Computed values

H-terminated Si(100)-(2×1) (one H per dimer atom), surface Si atom (bonded to 3 Si, and to O of the adsorbate; level with the adsorbate-free surface's top heavy atom) beside reacted acetylacetone (enol) (turned into C5H9O2 (with H from the slab, on Si)), areal coverage of 0.85 per square nanometer; r²SCAN on r²SCAN+rVV10 geometries (remark: other products may be lower); ground-state Bader charge of Si: 0.85 e; q$_{Bader}$(Si) with the core hole (hole charge included): -0.26 e
dried a-SiO$_2$ with strained, exposed Si atoms and 1.4 free OH groups per nm², surface Si atom (bonded to 3 O, and to F of the adsorbate; 1.5 Å below the adsorbate-free surface's top heavy atom) beside reacted SiF4 (split into F3Si (on O) and F (on Si)), areal coverage of 0.69 per square nanometer; r²SCAN on r²SCAN+rVV10 geometries (remark: one small patch, and a learned potential made the glass; the surface is metastable, as it has a lower form; other products may be lower); ground-state Bader charge of Si: 3.24 e; q$_{Bader}$(Si) with the core hole (hole charge included): 3.54 e
Si$_3$N$_4$ (amorphous, 4.3 NH$_2$ + 4.3 NH per nm²), surface Si atom (bonded to 3 N, and to O of the adsorbate; 1.4 Å below the adsorbate-free surface's top heavy atom) beside reacted CF3COOH (split into C2F3O2 (on Si) and H (on N)), areal coverage of 0.86 per square nanometer; r²SCAN on r²SCAN+rVV10 geometries (remark: one small patch, and a learned potential made the glass; the surface is metastable, as it has a lower form; other products may be lower); ground-state Bader charge of Si: 3.12 e; q$_{Bader}$(Si) with the core hole (hole charge included): 3.15 e